Q: What does r2SCAN+rVV10 give for the band of the O-H stretch of hydrogen-bonded OH bonded to Si (the lower in wavenumber of 2 such; one mode per cell) at the reacting site before the step O-H* + Si(nPr)(OMe)3 → O-Si(OMe)3* + C3H8 on amorphous SiO2 with a surface OH density of 4.1 nm⁻² (1.5 nm² cell) (remark: one small patch, and a learned potential made the glass)?
A: The mean length of the stretching bonds is 0.978 Å, the Cartesian force constant between the bond's two atoms (along the bond) is 41.0 eV/Å² and the hydrogen-bond length from H to O is 1.68 Å.